Calculated properties

When tetragonal barium peroxide (I4/mmm) is calculated with r2SCAN, averaged at 300 K, over all directions, the average hole effective mass is 2.94 m_0.
When GeAs2O7 (P2_1/c) is calculated with r2SCAN+rVV10, averaged at 300 K, the average hole effective mass is 6.78 m_0.
We ran r2SCAN+rVV10, without spin-orbit coupling, averaged at 300 K, over all directions on Be3Zn2MgTe6 (I-42d) and found that its average hole effective mass is 0.53 m_0.
We ran r2SCAN+rVV10, averaged at 300 K on zinc silicate phase II and found that its average hole effective mass is 5.01 m_0.
When PrCsBr4 (P4/nbm) is calculated with r2SCAN+rVV10, without spin-orbit coupling, averaged at 300 K, over all directions, the average hole effective mass is 2.83 m_0.